Calculated properties

PBEsol + harmonic transition-state theory on rescaled r2SCAN geometries and vibrations run on an extra Cl atom in amorphous TiN, mean over cells, no tunneling (remark: not checked against measurements; the glass itself settled at a site, which makes this unsure; a most stable site has a host atom moved to another place, and a lower one may have been missed; one hop may have a higher saddle; an unconverged hop may be higher; mostly host atoms move at a saddle, so the prefactor is poor; a site's energy may be too low, if the glass itself settled; the chain of hops may not join up in DFT; for H in metallic glasses such barriers are mostly above the measured ones; a learned potential made the glass; may be off by several orders of magnitude) finished: log10 of the diffusion coefficient in m²/s at 25 °C = -75.6, log10 of the diffusion coefficient in m²/s at 100 °C = -61.8, log10 of the diffusion coefficient in m²/s at 400 °C = -37.4
r2SCAN + harmonic transition-state theory run on hexagonal niobium disilicide (P6222, No. 180), diffusion of interstitial P, kick-out path with P replacing lattice Si, slowest axis, lying in the (001) plane (remark: not checked against measurements; one saddle of the network is mostly a move of host atoms, with an assumed prefactor; most of the impurity would be trapped at vacancies, so a measured diffusivity would be lower) finished: log10 of the diffusion coefficient in m²/s at 100 °C = -19.2, log10 of the diffusion coefficient in m²/s at 400 °C = -13.3, log10 of the diffusion coefficient in m²/s at 800 °C = -10.7, activation energy for diffusion from the Arrhenius slope at 400 °C = 0.96 eV, log₁₀[D₀/(m² s⁻¹)] at 400 °C = -6.2
PBEsol + harmonic transition-state theory on rescaled r2SCAN geometries and vibrations run on added oxygen atom in amorphous TiB2, ensemble average over cells, tunneling effects ignored (remark: not checked against measurements; the glass itself settled at a site, which makes this unsure; the glass itself settled at a saddle, which makes this unsure; a most stable site has a host atom moved to another place, and a lower one may have been missed; an unconverged hop may be higher; a lower path may have been missed; for H in metallic glasses such barriers are mostly above the measured ones; a learned potential made the glass; may be off by several orders of magnitude) finished: log10 of the diffusion coefficient in m²/s at 25 °C = -63.9, log10 of the diffusion coefficient in m²/s at 100 °C = -52.4, log10 of the diffusion coefficient in m²/s at 400 °C = -32.0
RPBE + harmonic transition-state theory on rescaled r2SCAN geometries and vibrations run on hexagonal vanadium disilicide (P6222, No. 180), diffusion of interstitial O, [001] direction, where diffusivity is lowest (remark: not checked against measurements; a lower path may have been missed) finished: log10 of the diffusion coefficient in m²/s at 100 °C = -15.1, log10 of the diffusion coefficient in m²/s at 400 °C = -11.3, log10 of the diffusion coefficient in m²/s at 800 °C = -9.5, activation energy for diffusion from the Arrhenius slope at 400 °C = 0.64 eV, log₁₀[D₀/(m² s⁻¹)] at 400 °C = -6.5
r2SCAN + harmonic transition-state theory run on MoN (Pnma), F migration by the interstitial mechanism, in the slowest direction, along [100] (remark: not checked against measurements; the small cell strains the saddle, raising its energy; most of the impurity would be trapped at vacancies, so a measured diffusivity would be lower) finished: log10 of the diffusion coefficient in m²/s at 100 °C = -40.7, log10 of the diffusion coefficient in m²/s at 400 °C = -25.1, log10 of the diffusion coefficient in m²/s at 800 °C = -17.8, activation energy for diffusion from the Arrhenius slope at 400 °C = 2.59 eV, log₁₀[D₀/(m² s⁻¹)] at 400 °C = -5.7
RPBE + harmonic transition-state theory on rescaled r2SCAN geometries and vibrations run on hexagonal titanium diboride (P6/mmm, No. 191), diffusion of interstitial C, [001] direction, where diffusivity is lowest (remark: not checked against measurements; one hop wasn't confirmed by a DFT saddle, so a barrier may be higher; most of the impurity would be trapped at vacancies, so a measured diffusivity would be lower; reaching this path from the most stable site may cost more) finished: log10 of the diffusion coefficient in m²/s at 100 °C = -14.5, log10 of the diffusion coefficient in m²/s at 400 °C = -10.8, log10 of the diffusion coefficient in m²/s at 800 °C = -9.1, activation energy for diffusion from the Arrhenius slope at 400 °C = 0.62 eV, log₁₀[D₀/(m² s⁻¹)] at 400 °C = -6.2
r2SCAN+rVV10 + harmonic transition-state theory on rescaled r2SCAN geometries and vibrations run on hexagonal rhenium (P63/mmc, No. 194), diffusion of interstitial F, least favorable direction for diffusion, contained in the (001) plane (remark: not checked against measurements; most of the impurity would be trapped at vacancies, so a measured diffusivity would be lower; reaching this path from the most stable site may cost more) finished: log10 of the diffusion coefficient in m²/s at 100 °C = -27.4, log10 of the diffusion coefficient in m²/s at 400 °C = -17.9, log10 of the diffusion coefficient in m²/s at 800 °C = -13.6, activation energy for diffusion from the Arrhenius slope at 400 °C = 1.57 eV, log₁₀[D₀/(m² s⁻¹)] at 400 °C = -6.2
r2SCAN+rVV10 + harmonic transition-state theory on rescaled r2SCAN geometries and vibrations run on hexagonal pentatitanium trisilicide (P63/mcm, No. 193), diffusion of interstitial F, least favorable direction for diffusion, contained in the (001) plane (remark: not checked against measurements) finished: log10 of the diffusion coefficient in m²/s at 100 °C = -66.4, log10 of the diffusion coefficient in m²/s at 400 °C = -39.4, log10 of the diffusion coefficient in m²/s at 800 °C = -26.8, activation energy for diffusion from the Arrhenius slope at 400 °C = 4.49 eV, log₁₀[D₀/(m² s⁻¹)] at 400 °C = -5.7
r2SCAN+rVV10 + harmonic transition-state theory on rescaled r2SCAN geometries and vibrations run on TiSi2 (Cmcm), B migration by the interstitial mechanism, on the way B takes a site of Si and pushes that atom out, in the slowest direction, along [010] (remark: not checked against measurements; one hop wasn't confirmed by a DFT saddle, so a barrier may be higher; most of the impurity would be trapped at vacancies, so a measured diffusivity would be lower; reaching this path from the most stable site may cost more) finished: log10 of the diffusion coefficient in m²/s at 100 °C = -27.6, log10 of the diffusion coefficient in m²/s at 400 °C = -17.6, log10 of the diffusion coefficient in m²/s at 800 °C = -12.9, activation energy for diffusion from the Arrhenius slope at 400 °C = 1.66 eV, log₁₀[D₀/(m² s⁻¹)] at 400 °C = -5.1
PBEsol + harmonic transition-state theory on rescaled r2SCAN geometries and vibrations run on added argon atom in amorphous WN, ensemble average over cells, tunneling effects ignored (remark: not checked against measurements; a most stable site has a host atom moved to another place, and a lower one may have been missed; leaves out a cell with no converged saddle; for H in metallic glasses such barriers are mostly above the measured ones; a learned potential made the glass; may be off by several orders of magnitude) finished: log10 of the diffusion coefficient in m²/s at 25 °C = -86.0, log10 of the diffusion coefficient in m²/s at 100 °C = -70.1, log10 of the diffusion coefficient in m²/s at 400 °C = -42.0
RPBE + harmonic transition-state theory on rescaled r2SCAN geometries and vibrations run on Ta2C (P-3m1), Cl migration by the interstitial mechanism, at rest Cl takes a site of C and pushes that atom out, in the slowest direction, along [001] (remark: not checked against measurements; the lowest interstitial has a host atom off its site, which may take a high barrier to reach; in the undisturbed crystal it would dissolve less, bind to vacancies more strongly and perhaps move faster; one saddle of the network is mostly a move of host atoms, with an assumed prefactor; one hop wasn't confirmed by a DFT saddle, so a barrier may be higher; most of the impurity would be trapped at vacancies, so a measured diffusivity would be lower; reaching this path from the most stable site may cost more) finished: log10 of the diffusion coefficient in m²/s at 100 °C = -54.6, log10 of the diffusion coefficient in m²/s at 400 °C = -33.4, log10 of the diffusion coefficient in m²/s at 800 °C = -23.6, activation energy for diffusion from the Arrhenius slope at 400 °C = 3.52 eV, log₁₀[D₀/(m² s⁻¹)] at 400 °C = -7.0
RPBE + harmonic transition-state theory on rescaled r2SCAN geometries and vibrations run on tetragonal Al1 N2 Ti1 (I41/amd, No. 141), diffusion of interstitial He, least favorable direction for diffusion, contained in the (001) plane (remark: not checked against measurements; most of the impurity would be trapped at vacancies, so a measured diffusivity would be lower) finished: log10 of the diffusion coefficient in m²/s at 100 °C = -10.9, log10 of the diffusion coefficient in m²/s at 400 °C = -9.1, log10 of the diffusion coefficient in m²/s at 800 °C = -8.3, activation energy for diffusion from the Arrhenius slope at 400 °C = 0.28 eV, log₁₀[D₀/(m² s⁻¹)] at 400 °C = -7.0
r2SCAN + harmonic transition-state theory run on hexagonal tantalum nitride (P-62m, No. 189), diffusion of interstitial S, stable site: S in place of N, N pushed out, slowest path inside the (001) plane (remark: not checked against measurements; the small cell strains the interstitial, raising its energy; the small cell strains the saddle, raising its energy; one saddle of the network is mostly a move of host atoms, with an assumed prefactor; a lower path may have been missed; most of the impurity would be trapped at vacancies, so a measured diffusivity would be lower) finished: log10 of the diffusion coefficient in m²/s at 100 °C = -78.7, log10 of the diffusion coefficient in m²/s at 400 °C = -46.5, log10 of the diffusion coefficient in m²/s at 800 °C = -31.6, activation energy for diffusion from the Arrhenius slope at 400 °C = 5.34 eV, log₁₀[D₀/(m² s⁻¹)] at 400 °C = -6.5
r2SCAN + harmonic transition-state theory run on hexagonal tungsten carbide (P-6m2, No. 187), diffusion of interstitial Br, Br on the C site with that C atom displaced, slowest direction, along [001] (remark: not checked against measurements; the small cell strains the interstitial, raising its energy; the small cell strains the saddle, raising its energy; one saddle of the network is mostly a move of host atoms, with an assumed prefactor; a lower path may have been missed; most of the impurity would be trapped at vacancies, so a measured diffusivity would be lower) finished: log10 of the diffusion coefficient in m²/s at 100 °C = -94.8, log10 of the diffusion coefficient in m²/s at 400 °C = -55.8, log10 of the diffusion coefficient in m²/s at 800 °C = -37.7, activation energy for diffusion from the Arrhenius slope at 400 °C = 6.48 eV, log₁₀[D₀/(m² s⁻¹)] at 400 °C = -7.2
PBEsol + harmonic transition-state theory on rescaled r2SCAN geometries and vibrations run on tetragonal N5 Ta4 (I4/m, No. 87), diffusion of interstitial F, migration through the N site with F kicking out its occupant, in the [001] direction of maximum diffusivity (remark: not checked against measurements; the barrier for three-dimensional diffusion is at rougher settings; one hop wasn't confirmed by a DFT saddle, so a barrier may be higher; most of the impurity would be trapped at vacancies, so a measured diffusivity would be lower) finished: log10 of the diffusion coefficient in m²/s at 100 °C = -48.8, log10 of the diffusion coefficient in m²/s at 400 °C = -29.8, log10 of the diffusion coefficient in m²/s at 800 °C = -21.0, activation energy for diffusion from the Arrhenius slope at 400 °C = 3.16 eV, log₁₀[D₀/(m² s⁻¹)] at 400 °C = -6.1